First-principles data

Rb2Pm2US6 (C2/m) / r2SCAN+rVV10 shifted to the HSE06 gap / refractive index at 589 nm normal to the ab plane 2.00 / n(589 nm) at 11° from the a axis 2.18 / principal refractive index at 589 nm (11° from b) 2.18
CsSn2(AsO4)3 (#167) / r2SCAN shifted to the HSE06 gap / refractive index at 589 nm (E ⊥ c) 1.73 / c-axis refractive index at 589 nm 1.76
Ca2FeSbO6 (P21/c) / r2SCAN+U shifted to the HSE06 gap / refractive index at 589 nm normal to the ab plane 2.06 / n(589 nm) at 32° from the a axis 2.07 / principal refractive index at 589 nm (32° from b) 2.09
Ba2HgS3 (Pnma) / r2SCAN+rVV10 shifted to the HSE06 gap / index of refraction along a at a wavelength of 589 nm 2.56 / refractive index at 589 nm for light polarized along b 2.64 / c-axis refractive index at 589 nm 2.54
Ba3Sr3As2P4 (P-62m) / r2SCAN+rVV10 shifted to the HSE06 gap / refractive index at 589 nm (E ⊥ c) 2.88 / c-axis refractive index at 589 nm 4.07
CrNb2O6 (#12) / r2SCAN+U shifted to the HSE06 gap / refractive index n for 589 nm light polarised at 15° to the c axis 2.20 / refractive index at 589 nm for light polarized along b 2.36 / n(589 nm) at 40° from the a axis 2.88
Rb2CeAg2Te4 (#12) / r2SCAN+rVV10 shifted to the HSE06 gap / n(589 nm) at 10° from the a axis 2.73 / refractive index at 589 nm for light polarized along b 3.02 / principal refractive index at 589 nm (axis nearly normal to the ab plane) 2.88
ordered RbI0.375Br0.125Cl0.5 (#166) / r2SCAN+rVV10 shifted to the HSE06 gap / refractive index at 589 nm (E ⊥ c) 1.65 / c-axis refractive index at 589 nm 1.66
NaDySeS (#160) / r2SCAN shifted to the HSE06 gap / refractive index at 589 nm (E ⊥ c) 2.47 / c-axis refractive index at 589 nm 2.30
Na3Ir2O6 (#148) / r2SCAN shifted to the HSE06 gap / refractive index at 589 nm (E ⊥ c) 2.04 / c-axis refractive index at 589 nm 1.38
Rb3La3CeS8 (R-3m) / r2SCAN+rVV10 shifted to the HSE06 gap / refractive index at 589 nm (E ⊥ c) 2.30 / c-axis refractive index at 589 nm 2.07
BaFe2S3 (#6) / r2SCAN shifted to the HSE06 gap / refractive index n for 589 nm light polarised at 35° to the c axis 2.76 / n(589 nm) at 51° from the a axis 3.70 / refractive index at 589 nm for light polarized along b 3.83
CeHfGe2O8 (#119) / r2SCAN shifted to the HSE06 gap / refractive index at 589 nm (E ⊥ c) 2.05 / c-axis refractive index at 589 nm 2.08
NiPt(BO3)2 (#148) / r2SCAN+U shifted to the HSE06 gap / refractive index at 589 nm (E ⊥ c) 2.28 / c-axis refractive index at 589 nm 2.10
Ac2H4Te (#166) / r2SCAN shifted to the HSE06 gap / refractive index at 589 nm (E ⊥ c) 2.61 / c-axis refractive index at 589 nm 2.66
RaHoAgS3 (#12) / r2SCAN+rVV10 shifted to the HSE06 gap / refractive index nearly perpendicular to (100) at a wavelength of 589 nm 2.54 / refractive index n for 589 nm light polarised at 4° to the c axis 2.58 / refractive index at 589 nm for light polarized along b 2.62
Fr2Na3Cl5 (#71) / r2SCAN+rVV10 shifted to the HSE06 gap / index of refraction along a at a wavelength of 589 nm 1.62 / refractive index at 589 nm for light polarized along b 1.61 / c-axis refractive index at 589 nm 1.61
CsPBr3 (#2) / r2SCAN+rVV10 shifted to the HSE06 gap / n(589 nm) at 21° from the a axis 1.88 / principal refractive index at 589 nm (39° from b) 2.07 / refractive index n for 589 nm light polarised at 19° to the c axis 2.33
Zn2As2O7 (C2/c) / r2SCAN shifted to the HSE06 gap / n(589 nm) at 28° from the a axis 1.78 / refractive index n for 589 nm light polarised at 47° to the c axis 1.81 / refractive index at 589 nm for light polarized along b 1.82
Ba2YCu2CoO7 (#47) / r2SCAN+U shifted to the HSE06 gap / index of refraction along a at a wavelength of 589 nm 3.11 / refractive index at 589 nm for light polarized along b 3.46 / c-axis refractive index at 589 nm 2.92
CeCr2VO6 (#146) / r2SCAN+U shifted to the HSE06 gap / refractive index at 589 nm (E ⊥ c) 2.39 / c-axis refractive index at 589 nm 2.30
CsI3 (#62) / r2SCAN+rVV10 shifted to the HSE06 gap / index of refraction along a at a wavelength of 589 nm 3.01 / refractive index at 589 nm for light polarized along b 1.84 / c-axis refractive index at 589 nm 2.70
Ra2EuBiO6 (#148) / r2SCAN shifted to the HSE06 gap / refractive index at 589 nm (E ⊥ c) 2.02 / c-axis refractive index at 589 nm 2.03
GeTeSe (P1) / r2SCAN+rVV10 shifted to the HSE06 gap / n(589 nm) at 16° from the a axis 2.90 / refractive index n for 589 nm light polarised at 28° to the c axis 3.89 / principal refractive index at 589 nm (22° from b) 4.22